{"compound": "Ag4SiGeSe5S", "space_group": "Cm, no. 8", "method": "DFT (r2SCAN)", "highest zone-centre vibration of the computed cell [cm⁻¹]": 448.8, "energy of mixing from Ag4SiGeSe6 and Ag4SiGeS6 in the Cm structure [meV/atom]": 12.84}
{"compound": "HfCoV2Ge2", "space_group": "I4mm, no. 107", "method": "PET-OMat-S (machine-learned potential)", "highest zone-centre vibration of the computed cell [cm⁻¹]": 322.6}
{"compound": "LaYO2BrI", "space_group": "Imm2, no. 44", "method": "vdW-DF-cx", "highest zone-centre vibration of the computed cell [cm⁻¹]": 564.5}
{"compound": "NaTi2BiO6", "space_group": "R3", "method": "DFT (r2SCAN)", "highest zone-centre vibration of the computed cell [cm⁻¹]": 816.5}
{"compound": "TiWCoCu", "space_group": "Pmmm, no. 47", "method": "SevenNet-l3i5 (machine-learned potential)", "highest zone-centre vibration of the computed cell [cm⁻¹]": 255.0}
{"compound": "zircon-type lutetium vanadate", "space_group": "I41/amd, no. 141", "method": "HISS", "highest zone-centre vibration of the computed cell [cm⁻¹]": 978.1}
{"compound": "BaGaSi", "space_group": "P-6m2, no. 187", "method": "PET-OMat-S (machine-learned potential)", "highest zone-centre vibration of the computed cell [cm⁻¹]": 322.2, "energy of mixing from BaSi2 and BaGa2 in the P-3m1 structure [meV/atom]": -41.73}
{"compound": "KRb3Sr4BiAs3", "space_group": "I4mm, no. 107", "method": "Hartree-Fock+SOC", "highest zone-centre vibration of the computed cell [cm⁻¹]": 159.4, "energy of mixing from KRb3Sr4Bi4 and KRb3Sr4As4 in the I4mm structure [meV/atom]": 9.697}
{"compound": "MnGa4", "space_group": "Im-3m", "system": "+1% biaxial strain in the (001) plane", "method": "PET-OMat-S (machine-learned potential)", "highest zone-centre vibration of the computed cell [cm⁻¹]": 306.0, "energy relative to the unstrained cell [meV/atom]": 1.691, "mean in-plane stress, positive in tension [GPa]": 1.542}
{"compound": "scheelite-type YVO4", "space_group": "I41/a", "method": "DFT (r2SCAN)", "highest zone-centre vibration of the computed cell [cm⁻¹]": 846.8}
{"compound": "FrBaF3", "space_group": "Pm-3m", "method": "DFT (r2SCAN)", "highest zone-centre vibration of the computed cell [cm⁻¹]": 423.9}
{"compound": "Ga2SeS3", "space_group": "P1, no. 1", "method": "DFT-PBEsol", "highest zone-centre vibration of the computed cell [cm⁻¹]": 378.0, "energy of mixing from GaSe2 and GaS2 in the P1 structure [meV/atom]": -18.67}
{"compound": "Si4Se5SO2", "space_group": "C2, no. 5", "method": "DFT-PBEsol", "highest zone-centre vibration of the computed cell [cm⁻¹]": 970.1, "energy of mixing from Si2S3O and Si2Se3O in the C2 structure [meV/atom]": 2.039}
{"compound": "HfFe5", "space_group": "P2/m, no. 10", "method": "PET-OMat-S (machine-learned potential)", "highest zone-centre vibration of the computed cell [cm⁻¹]": 281.2}
{"compound": "BaZrSiO5", "space_group": "C2/c, no. 15", "method": "DFT-PBEsol", "highest zone-centre vibration of the computed cell [cm⁻¹]": 915.6}
{"compound": "In3AlAs2P2", "space_group": "Cmm2, no. 35", "method": "hybrid DFT (HSE06)", "highest zone-centre vibration of the computed cell [cm⁻¹]": 388.3}
{"compound": "Ir2PdZn3", "space_group": "P4/mmm, no. 123", "method": "PET-MAD-S 1.6 (machine-learned potential)", "highest zone-centre vibration of the computed cell [cm⁻¹]": 233.4}
{"compound": "MoW3Te8", "space_group": "P-6m2, no. 187", "method": "rev-vdW-DF2", "highest zone-centre vibration of the computed cell [cm⁻¹]": 269.5, "energy of mixing from MoTe2 and WTe2 in the P-6m2 structure [meV/atom]": -2.986}
{"compound": "rock-salt BaS", "space_group": "Fm-3m", "method": "DFT-PBEsol", "highest zone-centre vibration of the computed cell [cm⁻¹]": 173.2}
{"compound": "xenotime-type scandium(III) phosphate", "method": "DFT (r2SCAN)", "highest zone-centre vibration of the computed cell [cm⁻¹]": 1072}
{"compound": "Hf3ZrSb2", "space_group": "C2/m, no. 12", "method": "MACE-MPA-0 (machine-learned potential)", "highest zone-centre vibration of the computed cell [cm⁻¹]": 211.7, "energy of mixing from Zr2Sb and Hf2Sb in the I4/mmm structure [meV/atom]": 18.74}
{"compound": "Ca2CdPd2", "space_group": "C2/m", "method": "PET-OMAD-S (machine-learned potential)", "highest zone-centre vibration of the computed cell [cm⁻¹]": 208.6}
{"compound": "ZnCd3S4", "space_group": "Pm-3m, no. 221", "method": "hybrid DFT (HSE06)", "highest zone-centre vibration of the computed cell [cm⁻¹]": 267.9}
{"compound": "wurtzite MgS", "space_group": "P63mc", "method": "DFT (LDA)", "highest zone-centre vibration of the computed cell [cm⁻¹]": 354.9}
{"compound": "Ba2Pt2SnSbGe4", "space_group": "Amm2, no. 38", "method": "hybrid DFT (HSE06)", "highest zone-centre vibration of the computed cell [cm⁻¹]": 220.0, "energy of mixing from BaPtSnGe2 and BaPtSbGe2 in the I4mm structure [meV/atom]": 2.533}
{"compound": "KAgH3", "space_group": "I4/mmm, no. 139", "method": "hybrid DFT (HSE06)", "highest zone-centre vibration of the computed cell [cm⁻¹]": 1656}
{"compound": "potassium hexafluoroplumbate(IV) (K2PbF6)", "space_group": "P-3m1, no. 164", "method": "SevenNet-0 (machine-learned potential)", "highest zone-centre vibration of the computed cell [cm⁻¹]": 472.7}
{"compound": "LiSi2P3", "space_group": "Imm2", "method": "DFT-PBEsol", "highest zone-centre vibration of the computed cell [cm⁻¹]": 519.4}
{"compound": "Zn3CdAs4P4", "space_group": "P1, no. 1", "method": "hybrid DFT (HSE06)", "highest zone-centre vibration of the computed cell [cm⁻¹]": 392.0, "energy of mixing from CdAsP and ZnAsP in the I212121 structure [meV/atom]": 5.696}
{"compound": "HfSnSe4", "space_group": "Cm, no. 8", "method": "PET-OMat-S+D3(BJ) (machine-learned potential)", "highest zone-centre vibration of the computed cell [cm⁻¹]": 258.1}
{"compound": "BeZn2STe2", "space_group": "Imm2", "method": "DFT (r2SCAN)", "highest zone-centre vibration of the computed cell [cm⁻¹]": 488.0}
{"compound": "chalcopyrite magnesium germanium diarsenide", "method": "MACE-MPA-0 (machine-learned potential)", "highest zone-centre vibration of the computed cell [cm⁻¹]": 280.4}